First-principles data

compound & theory & remark & result \\
\hline
the reaction WOCl4(g) + 2/3 CH3CH2OH(g) → W(s) + 1/3 CO2(g) + CO(g) + 4 HCl(g) & CCSD(T) with measured sublimation enthalpies & - & 298 K reaction enthalpy 2.23 eV \\
CHCHCCH(O)CH$_2$CH$_2$CC adsorbed on the Rh (100) facet & rev-vdW-DF2 & this method missed its lab check & E$_{form}$ (ref. CH$_4$(g), H$_2$O(g), H$_2$(g)) 6.63 eV \\